r2SCAN, harmonic gives hexagonal BaSn$_{3}$ (space group P6$_{3}$/mmc) an RMS displacement of Sn along one axis at 298 K (r2SCAN) of 0.1246 angstrom.